Computed values

Q: What does DFT-r2SCAN give for TiV4S8 (space group P63/mmc)?
A: The mean Bader charge on titanium atoms is 1.75 e, the mean Bader charge on vanadium atoms is 1.42 e and the mean Bader charge on sulfur atoms is -0.93 e.

Task: estimate the DFT-r2SCAN result for Hf2Fe12P7 (space group P-6).
Answer: mean Bader charge on hafnium atoms 1.83 e, mean Bader charge on iron atoms 0.24 e and mean Bader charge on phosphorus atoms -0.93 e

Task: estimate the DFT-r2SCAN result for Cs7NbO24S6 (space group R-3, no. 148).
Answer: mean Bader charge on cesium atoms 0.92 e, mean Bader charge on niobium atoms 2.97 e, mean Bader charge on sulfur atoms 4.06 e and mean Bader charge on oxygen atoms -1.41 e

Q: What does DFT-r2SCAN give for Os3Th7 (space group P63mc, no. 186)?
A: The mean Bader charge on thorium atoms is 0.94 e and the mean Bader charge on osmium atoms is -2.19 e.

Q: What does r2SCAN+rVV10 give for C10H14N2O8P2Zn2 (space group P21/c, no. 14)?
A: The mean Bader charge on nitrogen atoms is -1.36 e, the mean Bader charge on hydrogen atoms is 0.16 e, the mean Bader charge on zinc atoms is 1.36 e, the mean Bader charge on carbon atoms is 0.20 e, the mean Bader charge on phosphorus atoms is 3.67 e and the mean Bader charge on oxygen atoms is -1.45 e.

Task: estimate the DFT-r2SCAN result for Al4CuPtSc2 (space group Amm2, no. 38).
Answer: mean Bader charge on scandium atoms 1.53 e, mean Bader charge on platinum atoms -4.13 e, mean Bader charge on copper atoms -2.63 e and mean Bader charge on aluminum atoms 0.92 e

Task: estimate the DFT-r2SCAN result for GaLaPt2Sc (space group I-4m2, no. 119).
Answer: mean Bader charge on lanthanum atoms 1.63 e, mean Bader charge on scandium atoms 1.57 e, mean Bader charge on platinum atoms -1.63 e and mean Bader charge on gallium atoms 0.07 e

Task: estimate the r2SCAN+rVV10 result for Cl3IrO (space group P42/mnm, no. 136).
Answer: mean Bader charge on iridium atoms 1.68 e, mean Bader charge on oxygen atoms -0.79 e and mean Bader charge on chlorine atoms -0.30 e

Task: estimate the DFT-r2SCAN result for Mn2NiSe4 (space group Fd-3m, no. 227).
Answer: mean Bader charge on nickel atoms 0.52 e, mean Bader charge on manganese atoms 1.17 e and mean Bader charge on selenium atoms -0.71 e

Task: estimate the r2SCAN+rVV10 result for PS (space group P21/c, no. 14).
Answer: mean Bader charge on phosphorus atoms 0.61 e and mean Bader charge on sulfur atoms -0.61 e

Q: What does DFT-r2SCAN give for Ag3CaY2 (space group P-3m1, no. 164)?
A: The mean Bader charge on calcium atoms is 1.33 e, the mean Bader charge on yttrium atoms is 1.59 e and the mean Bader charge on silver atoms is -1.50 e.

Q: What does r2SCAN+rVV10 give for CsAg2InBr6 (space group R3)?
A: The mean Bader charge on cesium atoms is 0.85 e, the mean Bader charge on silver atoms is 0.53 e, the mean Bader charge on indium atoms is 1.52 e and the mean Bader charge on bromine atoms is -0.57 e.

Task: estimate the r2SCAN+rVV10 result for SScTe (space group Cmcm, no. 63).
Answer: mean Bader charge on scandium atoms 1.77 e, mean Bader charge on tellurium atoms -0.44 e and mean Bader charge on sulfur atoms -1.33 e

Task: estimate the r2SCAN+U result for O5Ti2V (space group C2/c, no. 15).
Answer: mean Bader charge on titanium atoms 2.33 e, mean Bader charge on vanadium atoms 1.68 e and mean Bader charge on oxygen atoms -1.27 e

Q: What does r2SCAN+rVV10 give for K2GeAs2 (space group Ibam)?
A: The mean Bader charge on potassium atoms is 0.78 e, the mean Bader charge on germanium atoms is 0.42 e and the mean Bader charge on arsenic atoms is -0.99 e.

Q: What does r2SCAN+U give for CaFeSn(PO4)3 (space group R3c)?
A: The mean Bader charge on calcium atoms is 1.70 e, the mean Bader charge on iron atoms is 2.09 e, the mean Bader charge on tin atoms is 2.77 e, the mean Bader charge on phosphorus atoms is 3.91 e and the mean Bader charge on oxygen atoms is -1.52 e.